Calculated properties

Formula & Symmetry & System & Method & Remark & Result \\
\hline
CsTlIn2Cl4 & P2/m & - & LMBJ & - & calculated band gap 3.13 eV \\
PdMo$_{8}$ & I4/mmm & - & HSE06 & - & V/N 15.4 Å^3/atom \\
Pt$_{3}$Ti$_{2}$ZrSi$_{3}$ & P3m1 & (0001)-plane biaxial strain: +2% & r²SCAN & - & calculated E$_{g}$ (direct) 1.614 eV \\
Cd2HgZn3Te6 & P3m1 & - & GGA-PBEsol & - & average electron effective mass 0.04 m_0 \\
Ag$_{2}$Ba$_{2}$SO$_{3}$ & Fmmm & - & GGA-PBEsol & doubtful: the cell and its end members may not have kept one structure & ΔH$_{mix}$ relative to BaAgO$_{2}$ (P4/mmm) and BaAgS$_{2}$ (P4/mmm) 124.6 meV atom⁻¹ \\
Sn$_{2}$AgCuSc$_{2}$S$_{6}$ & Cm & uniaxial strain ε = +1% along [100] & LDA+U & - & calculated band gap 0.82 eV \\
Mo$_{2}$V & P-3m1 & - & optB88-vdW & - & V/N 15.0 Å^3/atom \\
AlIn$_{3}$Sb$_{4}$ & Pm & - & GGA-PBEsol & - & V/N 33.1 Å^3/atom \\
AgCuBa$_{2}$ & R3m & - & GGA-PBEsol & - & ρ × λ (directional average) 28.31 10⁻¹⁶ Ω m²; product of resistivity and electron mean free path in the ab plane 25.57 10⁻¹⁶ Ω m²; ρλ along the c-axis 36.03 10⁻¹⁶ Ω m²; ν$_{VRH}$ 0.303; polycrystalline longitudinal elastic wave velocity v$_{l}$ 2.395 km/s; transverse sound velocity v$_{t}$ of the polycrystalline aggregate 1.274 km/s \\
InCa$_{2}$SbO$_{6}$ & C2/m & (100)-plane biaxial strain: -1.6% & r²SCAN & without LO-TO splitting & highest Γ-point phonon frequency 778 1/cm \\
Cu2Al2Se3S & C2 & - & r²SCAN & - & V/N 20.7 Å^3/atom \\
LuTeH & P-6m2 & - & PET-OMat-S (machine-learned potential) & - & VRH shear modulus G 60.14 GPa; modulus of elasticity (Hill average) 145.7 GPa; C$_{11}$ 145.2 GPa; C$_{12}$ 44.60 GPa; C$_{13}$ 49.87 GPa; C$_{33}$ 184.3 GPa \\